Simulation summary

According to DFT-HSE06, Ac2GeBr2 (space group R-3m) has a calculated minimum direct band gap of 0.96 eV, a bandgap calculated with spin–orbit coupling (SOC) of 0.86 eV and a calculated lowest direct energy gap with spin–orbit effects of 0.90 eV. According to DFT-HSE06, Cs6Bi4O9 (space group P-1) has a calculated minimum direct band gap of 3.50 eV, a bandgap calculated with spin–orbit coupling (SOC) of 3.41 eV and a calculated lowest direct energy gap with spin–orbit effects of 3.42 eV. At the DFT-HSE06 level, Cs2AgNbO4 (space group I-4) shows a calculated minimum direct band gap of 4.72 eV and a bandgap calculated with spin–orbit coupling (SOC) of 3.94 eV. At the DFT-HSE06 level, Y211 (space group Pnma) shows a calculated minimum direct band gap of 3.78 eV. At the DFT-HSE06 level, spinel MnFe2O4 (space group Fd-3m) shows a calculated minimum direct band gap of 1.63 eV. At the DFT-HSE06 level, GdIrCl6 (space group C2) shows a calculated minimum direct band gap of 3.66 eV and a bandgap calculated with spin–orbit coupling (SOC) of 3.44 eV. At the DFT-HSE06 level, Cs2RbLuF6 (space group Fm-3m) shows a calculated minimum direct band gap of 8.13 eV, a bandgap calculated with spin–orbit coupling (SOC) of 7.90 eV and a calculated lowest direct energy gap with spin–orbit effects of 7.92 eV. According to DFT-HSE06, C8H15F3N4O4 (space group P21) has a calculated minimum direct band gap of 6.58 eV and a bandgap calculated with spin–orbit coupling (SOC) of 6.57 eV. According to DFT-HSE06, CoPdF6 (space group R-3) has a calculated minimum direct band gap of 2.30 eV. At the DFT-HSE06 level, Sr2VS4 (space group Pnn2) shows a calculated minimum direct band gap of 1.77 eV. According to DFT-r2SCAN, RaPtH6 (space group R-3m) has a calculated minimum direct band gap of 3.67 eV and a bandgap calculated with spin–orbit coupling (SOC) of 3.43 eV. According to DFT-r2SCAN, AuTaS3 (space group Pnma) has a calculated minimum direct band gap of 0.46 eV and a bandgap calculated with spin–orbit coupling (SOC) of 0.43 eV. At the DFT-HSE06 level, Rb6MnCl8 (space group Fm-3m) shows a calculated minimum direct band gap of 4.91 eV. At the DFT-HSE06 level, Cu2CdSnTeSe3 (space group Cm) shows a calculated minimum direct band gap of 0.60 eV, a bandgap calculated with spin–orbit coupling (SOC) of 0.50 eV and a calculated lowest direct energy gap with spin–orbit effects of 0.50 eV. According to DFT-HSE06, RhSbS3 (space group P21/m) has a calculated minimum direct band gap of 1.08 eV, a bandgap calculated with spin–orbit coupling (SOC) of 0.64 eV and a calculated lowest direct energy gap with spin–orbit effects of 1.07 eV. According to DFT-HSE06, Tl3Bi2CrSe6 (space group C2/m) has a calculated minimum direct band gap of 1.20 eV and a bandgap calculated with spin–orbit coupling (SOC) of 0.55 eV. At the DFT-HSE06 level, Ba5Ru3O12 (space group Pnma) shows a calculated minimum direct band gap of 1.83 eV. At the DFT-HSE06 level, CuScSnTe3 (space group Pnma) shows a calculated minimum direct band gap of 1.34 eV, a bandgap calculated with spin–orbit coupling (SOC) of 0.62 eV and a calculated lowest direct energy gap with spin–orbit effects of 1.12 eV. At the DFT-HSE06 level, Ba4GeN4 (space group P-1) shows a calculated minimum direct band gap of 2.12 eV and a bandgap calculated with spin–orbit coupling (SOC) of 2.11 eV. At the r2SCAN+rVV10 level, Na3InBr4 (space group P2/c) shows a calculated minimum direct band gap of 3.47 eV. At the DFT-HSE06 level, ammonium hexachloropalladate (space group Fm-3m) shows a calculated minimum direct band gap of 2.15 eV and a bandgap calculated with spin–orbit coupling (SOC) of 2.11 eV. According to r2SCAN+rVV10, C8H12Cd2O11 (space group P-1) has a calculated minimum direct band gap of 4.89 eV. According to DFT-HSE06, Cs2Tl3AgF12 (space group R-3m) has a calculated minimum direct band gap of 2.52 eV, a bandgap calculated with spin–orbit coupling (SOC) of 2.39 eV and a calculated lowest direct energy gap with spin–orbit effects of 2.39 eV. According to DFT-HSE06, CrBr2F2 (space group Cmmm) has a calculated minimum direct band gap of 1.07 eV. According to DFT-r2SCAN, TiSb(PO4)3 (space group R3c) has a calculated minimum direct band gap of 3.37 eV and a bandgap calculated with spin–orbit coupling (SOC) of 3.37 eV. At the DFT-HSE06 level, C6H6MnO6S (space group Pnma) shows a calculated minimum direct band gap of 3.03 eV. At the DFT-HSE06 level, C2H18MgN2O12S2 (space group P-1) shows a calculated minimum direct band gap of 7.64 eV and a bandgap calculated with spin–orbit coupling (SOC) of 7.54 eV. At the r2SCAN+rVV10 level, C4H8AsOPS2 (space group P-1) shows a calculated minimum direct band gap of 3.41 eV. At the DFT-HSE06 level, TcOF4 (space group P63/m) shows a calculated minimum direct band gap of 3.45 eV. According to DFT-HSE06, AgNb2F11 (space group Ibam) has a calculated minimum direct band gap of 4.17 eV, a bandgap calculated with spin–orbit coupling (SOC) of 3.97 eV and a calculated lowest direct energy gap with spin–orbit effects of 4.02 eV. At the DFT-HSE06 level, Tl2PbZrS4 (space group C2/c) shows a calculated minimum direct band gap of 2.29 eV, a bandgap calculated with spin–orbit coupling (SOC) of 1.19 eV and a calculated lowest direct energy gap with spin–orbit effects of 2.18 eV. At the DFT-HSE06 level, Pb4La2O7 (space group P-1) shows a calculated minimum direct band gap of 3.18 eV, a bandgap calculated with spin–orbit coupling (SOC) of 3.05 eV and a calculated lowest direct energy gap with spin–orbit effects of 3.07 eV.